A Ge–F defect pair (Ge_Si–F_C) in 4H-carborundum (most favourable atomic arrangement for each defect charge) was studied in DD-r²SCAN (remark: not checked against measurements), where its lowest principal value of the force dipole tensor at defect charge q = +3, Fermi level at the top of the valence band (positive when it dilates the crystal) equals 0.5 eV, its middle principal elastic dipole moment at charge +3, Fermi level at VBM (sign convention: positive expands the crystal) equals 14.5 eV and its P1 in the +3 charge state for EF = Ev (elastic dipole principal values ordered P1 ≥ P2 ≥ P3, positive for dilatation of the crystal) equals 16.8 eV.
Ga on As's site near the interface of Al2O3 on cation-terminated In0.5Ga0.5As(001) (0.7 Å into the In0.5Ga0.5As from interface 2, the lower cation-terminated (001) face of In0.5Ga0.5As against Al2O3, at a site bonded to 2 Ga + 2 In, Fermi level at the VBM of In0.5Ga0.5As, against α-Ga and grey As) was studied in r2SCAN (remark: one site in one model; its depth differs with its charge; not checked against measurements), where its formation energy, charge state -1 equals 2.03 eV and its formation energy, charge state -2 equals 2.58 eV.
Within r2SCAN, N substituting for O (N_O) in magnesia (total magnetic moment 0 μB for q = +3 and 1 μB for q = +2) (remark: it has rearranged away from the named sites; the spin is unsure; one charge is never the lowest (negative U); one charge would lose its carrier to a band; this method missed its lab check) is found to have an E(2+/3+) - E_VBM of -0.57 eV and an E_CBM - E(2+/3+) of 6.26 eV.
Within PBEsol on r²SCAN geometries, Pd substituting for N (Pd_N) in hexagonal tantalum mononitride [P-6m2] (Δμi ≤ 0 and vacancy E_f ≥ 0 as the only bounds on the rich limits, no limits from other compounds) (remark: not checked against measurements) is found to have a defect formation energy of dissolved Pd, Ta-rich chemical potentials, bulk Pd reference of 7.42 eV and a defect formation energy of dissolved Pd, N-rich chemical potentials, bulk Pd reference of 10.09 eV.
the aqueous oxidation of the Si-Ge bond of SiH2-Ge on an edge of a ten-atom cage cut from silicon and capped with H, as on a (100) face, with Si elsewhere (a cluster model of SiGe) by peracetic acid (etchant conc. 1 M, single-step oxidation, 3 added explicit H₂O) was studied in ωB97M-V/C-PCM//B3LYP-D4 (remark: this method missed its lab check; a structure keeps a stray imaginary mode), where its Gibbs energy of the transition state relative to the separated reactants (Ge-O forms, Si-O forms, Si-Ge breaks, O-O breaks and H transfer, 25 °C) equals 134.2 kJ/mol.
A C atom (in CH3; bonded to 3 H, and to C of the surface) of reacted InMe3 (split into C2H6In (on O) and C2H6 (with CH3 from the slab, with no bond to the surface)) on OCH3-terminated α-cristobalite SiO2(101) (4.9 OCH3/nm²) (adsorption density 0.61 nm⁻²) was studied in PBEsol ΔSCF on r²SCAN+rVV10 geometries (remark: its lab check passed, but had no case like this; other products may be lower), where its binding energy Eb of the carbon 1s level with respect to the vacuum level of the surface without adsorbates (calibrated to one measured line) equals 289.65 eV.
single-layer TaOI2 with the NbOI2-type structure (nonpolar reference, fully relaxed) was studied in r²SCAN+rVV10 (remark: not checked against measurements; it has no polar well), where its E_rel (reference: polar structure) equals 0.0 meV per 8-atom cell.
Sc on Hf's site next to interstitial Cu in monoclinic HfO2 [P21/c] (charge -1, spin 1/2, about C1 symmetry) was studied in DD-PBE0 on HSE06 geometries (remark: this charge is never the stable one), where its total spin-up minus spin-down population of the Cu atoms equals 0.26 electrons, its total spin-up minus spin-down population of the Hf atoms equals 0.38 electrons, its total spin-up minus spin-down population of the O atoms equals 0.36 electrons and its total spin-up minus spin-down population of the Sc atoms equals 0.01 electrons.
A Zn–Ge defect pair (Zn_Al–Ge_Al) in alpha-aluminium oxide [R-3c] (most favourable atomic arrangement for each defect charge) was studied in HSE06 (remark: its two charges lie on unlike sites or axes; not checked against measurements), where its E(0/+) - E_VBM equals 0.45 eV, its dε(+1/0)/dP, referenced to the VBM equals 2 meV/GPa and its d[EC − ε(+1/0)]/dP equals 49 meV/GPa.
Al-doped Mo(110)/bilayer graphene coincidence interface (solute coverage of one atom per 1.12 nm², surface unit cells matched 16:22, relative rotation 6.2°, -0.1% and -2.6% strain on graphene) was studied in RPBE+D4 (remark: not checked against measurements; an idealized interface, with no sites tried inside the graphene; its dispersion energy is unsure; its electronic state is unsure), where its lowest segregation energy, referenced to a substitutional site in bulk Mo (negative values favour segregation) equals -0.58 eV.
Within RPBE, Cl trapped at a vacancy in Fe [Im-3m] (ferromagnetic, Cl next to 14 Fe, including the vacancy's formation, Cl taken from Cl2 gas) (remark: not checked against measurements) is found to have an E_sol (no ZPE) of 2.65 eV and a ZPE-corrected solution energy of 2.64 eV.
A surface O atom (bonded to 2 Ga, and to Ga of the adsorbate; 0.3 Å above the adsorbate-free surface's top heavy atom) beside reacted GaMe3 (split into C2H6Ga (on O) and CH3 (on Ga)) on clean β-Ga2O3(010) surface (adsorption density 0.73 nm⁻²) was studied in HSE06 ΔSCF on r²SCAN+rVV10 geometries (remark: its lab check passed, but had no case like this; the surface is metastable, as it has a lower form; other products may be lower), where its binding energy Eb of the oxygen 1s level with respect to the vacuum level of the surface without adsorbates (calibrated to one measured line) equals 537.23 eV and its ΔBE(O 1s) vs. the substrate peak equals 0.94 eV.
Within RPBE//r²SCAN+rVV10, the ligand transfer F* + AlCl3 → Cl* + AlFCl2, which hands Cl to a top Ga atom (originally bonded to 5 F) on 5-coordinated surface site of GaF3 (01-12) (A = 2.01 nm² per surface cell) (remark: not checked against measurements) is found to have an adsorption energy of the unreacted molecule (negative = exothermic) of -0.62 eV.
The recoil ejection of SiF3 from the surface of H-covered Si(111) (one H on each first-layer Si) after incorporating 5.2 HF units per nm² of surface (kick along the outward normal to the group SiF3 as a whole, which has 1 Si-Si bond to the surface and whose Si lies 1.13 Å below the highest atom, 1.15 nm² cell at 0 K, one trajectory after a recoil of 6.271 eV, the departing fragment being the kicked atoms with any ligands that hung on them, less any that have broken away) was studied in r²SCAN molecular dynamics, where its rise of the departing fragment at 146.8 fs equals 3.50 Å and its rise of the departing fragment at 191.8 fs equals 4.00 Å.
The reaction Ti* + F* + HNMe2(g) → Ti(NMe2)* + HF(g) at a top Ti atom (originally bonded to 4 O and 2 F) on fluorinated anatase TiO2(101), with 10.3 F per nm² (1.16 nm² cell) was studied in HSE06-D3(BJ)//r²SCAN+rVV10 (remark: not checked against measurements), where its ΔE_uptake of the ligand equals 0.23 eV.
An O atom (neighbours Ga at 1.85 Å (which has 3 O), Ga at 1.92 Å (4 O), Zn at 2.48 Å (5 O), In at 2.49 Å (6 O); 2.53 Å from the defect) at an O vacancy with one H 3.4 Å away (charge 0; as H on metal; the missing O was bonded to 2 In and 2 Ga; the metals nearest to the vacant site are Ga at 1.9 Å, In at 2.0 Å, Zn at 2.2 Å, Ga at 2.9 Å and Zn at 3.7 Å) in amorphous In-Ga-Zn-O (In:Ga:Zn = 3:2:1) was studied in HSE06 on r²SCAN geometries (remark: a learned potential made the glass; this form is never the stable one in HSE06), where its local s spin magnetization inside the PAW sphere equals 0.006 electrons and its p spin population ρp inside the atom's PAW sphere equals 0.055 electrons.